- α-cristobalite SiO2(101) with 4.9 Si-CH3 per nm², O atom (in O3; bonded to O, and to C of the surface) of reacted O3 (turned into CH3O3 (with CH3 from the slab, on Si)), coverage 0.61 per nm²: HSE06 ΔSCF on r2SCAN+rVV10 geometries (remark: its lab check passed, but had no case like this; other products may be lower; less sure, as electrons probably drifted into a level that the hole pulls down) E$_B$(O 1s) (adsorbate-free surface E$_{vac}$ = 0, calibrated to one experimental line) 539.10 eV, binding energy offset of the oxygen 1s photoemission peak from the substrate's own peak 2.36 eV
- amorphous HfO$_2$ with a surface OH density of 6.7 nm⁻², surface O atom (bonded to 2 H and Hf; donating an H bond to O; 1.1 Å below the adsorbate-free surface's top heavy atom) beside reacted MoOCl4 (split into Cl3MoO (on O) and Cl (on Hf)), at a coverage of 0.84/nm²: PBEsol ΔSCF on r2SCAN+rVV10 geometries (remark: its lab check passed, but had no case like this; one small patch, and a learned potential made the glass; other products may be lower) E$_B$(O 1s) (adsorbate-free surface E$_{vac}$ = 0, calibrated to one experimental line) 538.27 eV, binding energy offset of the oxygen 1s photoemission peak from the substrate's own peak 3.76 eV
- clean α-Al$_2$O$_3$(0001) surface, surface O atom (bonded to 3 Al, and to Hf of the adsorbate; level with the adsorbate-free surface's top heavy atom; one of 3 alike) beside reacted HfI4 (split into HfI3 (on Al and O) and I (on Al)), at a coverage of 0.73/nm²: HSE06 ΔSCF on r2SCAN+rVV10 geometries (remark: its lab check passed, but had no case like this; other products may be lower) E$_B$(O 1s) (adsorbate-free surface E$_{vac}$ = 0, calibrated to one experimental line) 536.68 eV, binding energy offset of the oxygen 1s photoemission peak from the substrate's own peak 1.45 eV